Simulation summary

With r2SCAN, we obtain for ZnBaGe (No. 194) a lowest plasma frequency of any direction of 1.06 eV, a highest plasma frequency of any direction of 2.12 eV, a plasma frequency along a of 2.12 eV, a plasma frequency along b of 2.12 eV, a plasma frequency along c of 1.06 eV and a root-mean-square Fermi velocity of 4.67 10⁵ m/s.